With r2SCAN+U, we obtain for CaMn2GeN4 (I-42m) a highest magnetic moment on any atom of 3.40 μ_B, a saturation magnetization of 0.00 T and a ferromagnetic stabilization energy relative to the lowest competing magnetic order of -12 meV per magnetic atom.
With r2SCAN, we obtain for the (101) surface plane of K8Pb2O7(O2) (P1) (remark: may be polar) a specific surface energy of 0.43 J/m2.
Calculations on Na2SnIrO6 (P21/c) with r2SCAN yield a highest magnetic moment on any atom of 1.10 μ_B, a saturation magnetization of 0.00 T and a ferromagnetic stabilization energy relative to the lowest competing magnetic order of -50 meV per magnetic atom.
With r2SCAN, we obtain for Sc2TiSi (P42/n) a highest magnetic moment on any atom of 1.20 μ_B, a saturation magnetization of 0.00 T, an absolute value of the spin polarization at EF of 0.00 % and a ferromagnetic stabilization energy relative to the lowest competing magnetic order of -92 meV per magnetic atom.
Calculations on VWSi2 (Pmn21) with PBEsol yield a heat of formation of -0.45 eV atom⁻¹.
Calculations on Na2BaSiO4 (Pnma) with r2SCAN yield a magnetic moment of 0.00 μB per atom.
With PBEsol+DMFT at 600 K, paramagnetic, we obtain for MnFe6In4SnO18 (P312) (double counting: following, kelvin: 600) a gap in the paramagnetic DMFT spectral function of 2.7 eV, a largest long-lived local moment along one axis in paramagnetic DMFT of 4.85 μ_B and a largest DMFT instantaneous local moment m_inst along the spin quantisation axis of 4.87 μ_B.
With r2SCAN, we obtain for Ge-fresnoite (Ba2TiGe2O8) (P4bm) a magnetic moment of 0.00 μB per atom.